{"formula": "CoNi2PtSi5", "sg": "P3m1", "xc": "r2SCAN", "density of states within about 0.4 eV of the Fermi level [states/eV per atom]": 0.356}
{"formula": "Al6PtSr", "sg": "P4/mmm", "case": "neutral Al-site vacancy (5-fold site), cell size N_atoms = 32", "xc": "HSE03+SOC", "density of states within about 0.4 eV of the Fermi level [states/eV per atom]": 0.289}